Computed values

* third transition state in the aqueous cleavage of the Si-O bond of Si(NH2)3-OSiH3 (a cluster model of silicon oxynitride) by HF2⁻ with NH4⁺, 3 further explicit waters, etchant at 1 mol/L, its parts already together, associative path; at this point: Si-O forms and H transfer: ωB97M-V/SMD//B3LYP-D4 Si-O Wiberg bond order (bond to the leaving group) 0.67, intrinsic atomic orbital charge on the central Si 1.82 e, intrinsic atomic orbital charge on the leaving O -1.02 e, Si-O Wiberg bond order (forming bond) 0.11
* third intermediate in the aqueous cleavage of the Si-O bond of SiF3-OHf(OH)3 (a cluster model of a silicate of Hf) by OH⁻, 3 further explicit waters, etchant at 1 mol/L, associative path; at this point: adduct: ωB97M-V/SMD//B3LYP-D4 Si-O Wiberg bond order (bond to the leaving group) 0.44, intrinsic atomic orbital charge on the central Si 1.93 e, intrinsic atomic orbital charge on the leaving O -0.83 e